Crystal & Space group & Case & Theory & Remark & Result \\
\hline
HfF$_{4}$ bulk phase & C2/c & etch reaction HfF4(s) + 2 CH4(g) → HfF2(CH3)2(g) + 2 HF(g) & RPBE//r2SCAN+rVV10 & only r2SCAN+rVV10 has a lab check's verdict & overall reaction energy per atom removed 5.03 eV \\
gaseous TiF4(C2H4) & - & name: (ethylene)tetrafluorotitanium & ωB97X-D3(BJ) & - & smallest F-Ti-F angle 102 degrees; largest F-Ti-F angle 116 degrees \\
underdense amorphous InGaZnO$_{4}$ of density 5.24 g/cm³ & - & O atom (bonded to 1 In, 1 Ga and 1 Zn; 3.08 Å from the defect) at an O vacancy holding one H (charge -1; as H on metal; the missing O was bonded to 1 Ga and 2 Zn; nearest metals Zn at 1.6 Å, Ga at 1.7 Å, Zn at 2.1 Å, Zn at 2.8 Å and Zn at 3.7 Å) & HSE06 on r2SCAN geometries & such values missed their lab check; a learned potential made the glass; it may ionize in a larger cell; metals trap two of the electrons, and in HSE06 such forms are almost never as stable as charge +1 & quadrupole coupling C_Q of ¹⁷O 4.58 MHz \\
gaseous Zn(tBu)⁺ & - & singlet, cation of: (tert-butyl)zinc & ωB97X-D3(BJ) & - & Hirshfeld charge on the Zn atom 0.63 e; Hirshfeld charge on the tert-butyl ligand 0.37 e \\
clean W(110) surface & - & reaction [C2H3O2]* + Mo(PhEt)2 → [C2H3O2]Mo(PhEt)* + PhEt (Mo(PhEt)2 = bis(ethylbenzene)molybdenum) at a full inhibitor layer of acetic acid (bound by AcOH → C2H3O2* + ½ H2; 7.4 per nm²), less one molecule per cell,, cell footprint 1.48 nm² & rev-vdW-DF2//r2SCAN+rVV10 & not checked against measurements & reaction energy (from the separated reactants to the separated products) 2.26 eV \\
aluminum nitride & P6$_{3}$mc & ordered alloy with Sc on 1 of 8 Al sites, WZ structure, P3m1 Al$_{7}$ScN$_{8}$ cell, charge state q = 0, (10$\bar{1}$0)[$\bar{1}$2$\bar{1}$0] shear loading, other σ$_{ij}$ = 0 & r2SCAN & - & strain energy (at 1.4% shear strain) 0.7 meV/atom; strain energy (at 3.5% shear strain) 4.5 meV/atom; strain energy (at 7% shear strain) 17.7 meV/atom; strain energy (at 10.5% shear strain) 38.5 meV/atom; strain energy (at 14% shear strain) 65.4 meV/atom; strain energy (at 17.5% shear strain) 96.3 meV/atom \\
gaseous TiH2 & - & name: titanium dihydride & ωB97M-V//ωB97X-D3(BJ) & not checked against measurements & vertical ionization energy 7.67 eV; adiabatic ionization energy (the cation is rearranged) 6.90 eV \\
unfunctionalized Cu$_{2}$O(111) & - & ordered monolayer of the thiol C6H5F9S (R-SH → RS* + H*, R = 1H,1H,2H,2H-perfluorohexyl, H* on a surface anion), Γ = 3.23 molecules nm⁻², 1/cell & optB88-vdW on rev-vdW-DF2 geometries & this kind of calculation missed its lab check; such changes were mostly too negative; a non-stoichiometric surface may be more stable; includes a rearrangement of the surface & change in work function on coating (the step in the vacuum level, with no band bending) -0.63 eV \\